Calculated properties

1. Mg2FeCu7In2 in Cmm2, close pair: N12 density of states within about 0.4 eV of the Fermi level 0.530 states/eV per atom, spin polarisation near the Fermi level -20.92 %, net spin moment of the cell 4.414 μB, largest spin moment on one atom 2.244 μB
2. GeSiC in P1, No. 1, Pb substituting for Ge (PbGe) (site 3 of 4), on 1 of 8 sublattice sites: DFT (PBEsol) density of states within about 0.4 eV of the Fermi level 0.186 states/eV per atom
3. KNa$_2$CrO$_4$ in I$\bar{4}$2m, No. 121: AM05 density of states within about 0.4 eV of the Fermi level 0.338 states/eV per atom, spin polarisation near the Fermi level 96.75 %, largest spin moment on one atom 0.875 μB
4. Hf$_6$NiPd$_5$Ga$_6$ in P3, No. 143, distant pair: DFT (PBEsol) density of states within about 0.4 eV of the Fermi level 0.433 states/eV per atom, interaction energy of the pair (negative for attraction) 0.003 eV
5. Ca$_2$PtAl$_3$ in R$\bar{3}$m, No. 166: rev-vdW-DF2 density of states within about 0.4 eV of the Fermi level 0.473 states/eV per atom
6. Au$_3$Al$_2$ in Pnma, No. 62, Cu substituting for Au (CuAu) (next to 6 Al and 4 Au), on 1 of 24 sublattice sites: HSE06 hybrid DFT density of states within about 0.4 eV of the Fermi level 0.190 states/eV per atom
7. TiMoNi$_2$Al$_4$ in Pmm2, No. 25, W substituting for Mo (WMo), on 1 of 4 sublattice sites: optB88-vdW density of states within about 0.4 eV of the Fermi level 0.674 states/eV per atom
8. YbPdPb in P$\bar{6}$2m, No. 189, Au substituting for Pd (AuPd) (next to 3 Pb and 6 Yb), with 11.1% gold: r2SCAN meta-GGA (remark: doubtful: the average over energy may be far from the value at the Fermi level itself, and can even change the other way) density of states within about 0.4 eV of the Fermi level 4.308 states/eV per atom